Q: What does AM05 give for Mo2NbSiC4 (space group P3m1) (P3m1 order with 30% unlike pairs) (remark: doubtful: it includes the strain energy of another functional's geometry)?
A: The relative energy vs. the P3m1 ordering with 20% heteroatomic pairs is 17.40 meV per atom.

Q: What does WC give for TiWSi2C4 (space group P3m1) (P3m1 order with 30% unlike pairs) (remark: doubtful: it includes the strain energy of another functional's geometry)?
A: The relative energy vs. the P3m1 ordering with 20% heteroatomic pairs is 33.25 meV per atom.

Q: What does GGA-PBEsol give for ordered Mg0.2Hg0.8S (space group P63mc)?
A: The relative energy vs. the P3m1 ordering with 20% heteroatomic pairs is 0.503 meV per atom.

Q: What does vdW-DF2 give for WHfSi2C4 (space group P3m1) (P3m1 order with 10% unlike pairs) (remark: doubtful: it includes the strain energy of another functional's geometry)?
A: The relative energy vs. the P3m1 ordering with 20% heteroatomic pairs is -20.77 meV per atom.

Task: estimate the LDA result for Y2H2BrI3 (space group P-6m2) (P3m1 order with 15% unlike pairs) (remark: doubtful: it includes the strain energy of another functional's geometry).
Answer: relative energy vs. the P3m1 ordering with 20% heteroatomic pairs 0.707 meV per atom

Q: What does PET-MAD-S 1.6 (machine-learned potential) give for MoTaSi2C4 (space group P3m1) (P3m1 order with 40% unlike pairs)?
A: The relative energy vs. the P3m1 ordering with 20% heteroatomic pairs is 96.50 meV per atom.